DFT results

Formula, System, Method, Remark, Result
"OH-terminated α-cristobalite SiO2(101), 4.9 single SiOH/nm²", "reaction O-H* + O-AlCl2* → (O)2AlCl* + HCl (later ligand exchange; following O-H* + AlCl3 → O-AlCl2* + HCl; the grafted Al is bonded to one O and one OH of the surface), 1.63 nm² simulation cell", ωB97M-V//r2SCAN+rVV10 with a CCSD(T) cluster correction, r2SCAN+rVV10 missed its lab check on barriers; a lower path may exist, "activation barrier 1.32 eV; reverse barrier (from the adsorbed products) 0.11 eV; overall barrier (largest rise from any state to a later one, desorption included) 1.38 eV"
"Si(100)-(2×1) slab fully H-capped at the dimers, one H per dimer atom", "etch step (*Si)2(*SiH)SiH + H2(g) → (*Si)(*SiH)SiH2 + *SiH (H2 breaking the Si-Si back bond), in-plane supercell area: 1.18 nm2", ωB97M-V//r2SCAN+rVV10 with a CCSD(T) cluster correction, r2SCAN+rVV10 missed its lab check on barriers, activation barrier (from the adsorbed state) 2.95 eV; transition-state energy (relative to the separated reactants) 2.88 eV; reverse barrier 2.34 eV; overall barrier (largest rise from any state to a later one) 2.95 eV